formula & system & theory & remark & segregation energy relative to a substitutional site in bulk IrAl (negative = favorable segregation) [eV] \\
\hline
Ir_Al at the Σ3 (111)[1-10] STGB in CsCl-type IrAl & substituting on the most compressed Al site, one antisite atom per 0.62 nm² & r²SCAN & not checked against measurements; the antisite atom relaxes over 1 Å off that site & -1.79 \\